Computed values

Task: estimate the RPBE result for Ti-decorated Σ3 (112)[1-10] coherent twin boundary of bcc Mo (GB solute coverage = 1.37 atoms nm⁻²) (remark: the same calculation in r2SCAN missed its lab check; the solute's site lies off the boundary plane).
Answer: ΔE_seg of the lowest-energy segregation site vs. the most stable bulk Mo site (negative = favourable) 0.13 eV